Simulation summary

crystal	case	method	remark	result
gaseous CHF2CFOCH2CF3	-	ωB97M-V//ωB97X-D3(BJ)	not checked against measurements	adiabatic EA (anion relaxes to weakly associated fragments) 3.31 eV
gaseous Fe(CO)2	name: dicarbonyliron	B2GP-PLYP-D3(BJ)//ωB97X-D3(BJ)	not checked against measurements; the double hybrid and the other functionals disagree; spin-contaminated; a ground state's spin is unsure	adiabatic electron affinity (EA_a) 0.15 eV
gaseous Ir(iPr-amd)	name: (N,N'-diisopropylacetamidinato)iridium	PBE0-D3(BJ)//ωB97X-D3(BJ)	not checked against measurements; a ground state's spin is unsure	adiabatic electron affinity (AEA) for forming the rearranged anion 0.72 eV; VDE of the rearranged anion 1.33 eV
gaseous CrO2Et	name: ethyldioxochromium	ωB97M-V//ωB97X-D3(BJ)	not checked against measurements	adiabatic electron affinity (AEA) for forming the rearranged anion 2.50 eV
gaseous SbH(OMe)	name: hydrido(methoxo)antimony	ωB97M-V//ωB97X-D3(BJ)	not checked against measurements	adiabatic electron affinity (EA_a) 1.23 eV
gaseous CH2FCHF2	name: 1,1,2-trifluoroethane	B2GP-PLYP-D3(BJ)//ωB97X-D3(BJ)	not checked against measurements; the ion is at best metastable	adiabatic EA (anion relaxes to weakly associated fragments) -0.38 eV; E(neutral) − E(anion) at the optimised anion geometry (weakly bound fragments) 4.17 eV
gaseous nacnac	name: the neutral radical of the N,N'-dimethyl-2,4-pentanediiminato ligand	ωB97M-V//ωB97X-D3(BJ)	-	adiabatic electron affinity (EA_a) 1.70 eV
gaseous IrCp(C2H4)2	name: (cyclopentadienyl)bis(ethylene)iridium	PBE0-D3(BJ)//ωB97X-D3(BJ)	not checked against measurements; the ion is at best metastable	adiabatic electron affinity (EA_a) -0.52 eV; anion vertical electron detachment energy (VEDE) 0.47 eV
gaseous Mn(MeCp)(CO)3	name: tricarbonyl(methylcyclopentadienyl)manganese	B2GP-PLYP-D3(BJ)//ωB97X-D3(BJ)	not checked against measurements; the double hybrid and the other functionals disagree; spin-contaminated; a structure keeps a stray imaginary mode; the ion is at best metastable; a dipole-bound anion wouldn't show in this basis	adiabatic electron affinity (EA_a) -1.41 eV
gaseous BCl(StBu)	name: (tert-butanethiolato)chloroboron	ωB97M-V//ωB97X-D3(BJ)	not checked against measurements	adiabatic electron affinity (EA_a) 1.13 eV
gaseous ZrClBr2	name: dibromochlorozirconium	ωB97M-V//ωB97X-D3(BJ)	not checked against measurements; a ground state's spin is unsure	adiabatic electron affinity (EA_a) 1.50 eV; anion vertical electron detachment energy (VEDE) 1.76 eV
gaseous TiCp(OH)2	name: (cyclopentadienyl)dihydroxotitanium	ωB97M-V//ωB97X-D3(BJ)	not checked against measurements; a ground state's spin is unsure	adiabatic electron affinity (EA_a) 0.01 eV; anion vertical electron detachment energy (VEDE) 0.62 eV
gaseous GaMe3(OMe2)	name: (dimethyl ether)trimethylgallium	B2GP-PLYP-D3(BJ)//ωB97X-D3(BJ)	not checked against measurements; the ion is at best metastable; a dipole-bound anion wouldn't show in this basis	adiabatic EA (anion relaxes to weakly associated fragments) -0.59 eV
gaseous AlMe2(iBu)	name: isobutyldimethylaluminium	CCSD(T)//ωB97X-D3(BJ)	not checked against measurements; the ion is at best metastable	adiabatic electron affinity (EA_a) 0.04 eV; anion vertical electron detachment energy (VEDE) 0.72 eV
gaseous MgH2	name: magnesium dihydride	r2SCAN-D4//ωB97X-D3(BJ)	not checked against measurements; the ion is at best metastable	adiabatic electron affinity (EA_a) 0.27 eV; anion vertical electron detachment energy (VEDE) 0.74 eV
gaseous HfCp2	name: bis(cyclopentadienyl)hafnium	ωB97M-V//ωB97X-D3(BJ)	not checked against measurements; a ground state's spin is unsure; more diffuse functions might bind the anion more	adiabatic electron affinity (EA_a) 0.09 eV
gaseous CHFCl2	name: dichlorofluoromethane	ωB97M-V//ωB97X-D3(BJ)	not checked against measurements	adiabatic EA (anion relaxes to weakly associated fragments) 0.70 eV
gaseous SiMeF2	name: difluoro(methyl)silicon	PBE0-D3(BJ)//ωB97X-D3(BJ)	this method's mean absolute error is over its lab check's limit	adiabatic electron affinity (EA_a) 1.47 eV
gaseous CoCl(SMe2)	name: chloro(dimethyl sulfide)cobalt	ωB97M-V//ωB97X-D3(BJ)	not checked against measurements; a ground state's spin is unsure	adiabatic EA (anion relaxes to weakly associated fragments) 0.67 eV
gaseous ZnH(OMe)	name: hydrido(methoxo)zinc	PBE0-D3(BJ)//ωB97X-D3(BJ)	not checked against measurements; the ion is at best metastable	adiabatic electron affinity (EA_a) -0.01 eV; anion vertical electron detachment energy (VEDE) 0.84 eV
gaseous SbH(SiMe3)	name: hydrido(trimethylsilyl)antimony	ωB97M-V//ωB97X-D3(BJ)	not checked against measurements	adiabatic electron affinity (EA_a) 1.54 eV
gaseous Si(tBu)Cl3	name: (tert-butyl)trichlorosilane	r2SCAN-D4//ωB97X-D3(BJ)	this method's mean absolute error is over its lab check's limit	adiabatic electron affinity (EA_a) 0.39 eV
gaseous CuCl(CNMe)	name: chloro(methyl isocyanide)copper	r2SCAN-D4//ωB97X-D3(BJ)	not checked against measurements	adiabatic electron affinity (EA_a) 0.63 eV; anion vertical electron detachment energy (VEDE) 1.31 eV
gaseous BOF	name: fluorooxoboron	ωB97M-V//ωB97X-D3(BJ)	not checked against measurements; the ion is at best metastable	adiabatic electron affinity (EA_a) -0.09 eV; anion vertical electron detachment energy (VEDE) 1.14 eV
gaseous Ru(allyl)	name: (allyl)ruthenium	PBE0-D3(BJ)//ωB97X-D3(BJ)	not checked against measurements; a ground state's spin is unsure; lacks the spin-orbit correction	adiabatic electron affinity (EA_a) 0.39 eV
gaseous TaMe2	name: dimethyltantalum	CCSD(T)//ωB97X-D3(BJ)	not checked against measurements; spin-contaminated; a ground state's spin is unsure	adiabatic electron affinity (EA_a) 0.63 eV
gaseous Ir(C2Me2)	name: (2-butyne)iridium	ωB97M-V//ωB97X-D3(BJ)	not checked against measurements; a ground state's spin is unsure	adiabatic electron affinity (EA_a) 0.60 eV
gaseous SiMe2(OAc)	name: (acetato)dimethylsilicon	ωB97M-V//ωB97X-D3(BJ)	not checked against measurements	adiabatic electron affinity (AEA) for forming the rearranged anion 1.29 eV
gaseous OsCp	name: (cyclopentadienyl)osmium	B2GP-PLYP-D3(BJ)//ωB97X-D3(BJ)	not checked against measurements; a structure keeps a stray imaginary mode; a ground state's spin is unsure	adiabatic electron affinity (EA_a) 0.74 eV
gaseous CH2ClCH2Cl	name: 1,2-dichloroethane	PBE0-D3(BJ)//ωB97X-D3(BJ)	not checked against measurements	adiabatic EA (anion relaxes to weakly associated fragments) 0.55 eV; E(neutral) − E(anion) at the optimised anion geometry (weakly bound fragments) 3.33 eV
gaseous TaCl3(NMe2)	name: trichloro(dimethylamido)tantalum	PBE0-D3(BJ)//ωB97X-D3(BJ)	not checked against measurements; a ground state's spin is unsure	adiabatic electron affinity (EA_a) 0.99 eV; anion vertical electron detachment energy (VEDE) 1.59 eV
gaseous InMe(NH3)	name: ammine(methyl)indium	B2GP-PLYP-D3(BJ)//ωB97X-D3(BJ)	not checked against measurements; the ion is at best metastable; a dipole-bound anion wouldn't show in this basis	adiabatic EA (anion relaxes to weakly associated fragments) -0.09 eV